First-principles data

Crystal; Symmetry; Theory; B0 [GPa]
PbSn2MgTe4; P2/m; DFT-PBEsol; 46
TiB12; Fm-3m; DFT-PBEsol; 232
TiB; I41/amd; DFT-PBEsol; 220
TaPt2Al5; I4/mmm; DFT-PBEsol; 150
KBiHf2O6; R3; PET-MAD-S 1.6 (machine-learned potential); 114
YPdGa; P-62m; PET-MAD-S 1.6 (machine-learned potential); 91
Nb7Ge; Pm-3; DFT-r2SCAN; 178
ZrGe2O6; P-31m; DFT-PBEsol; 225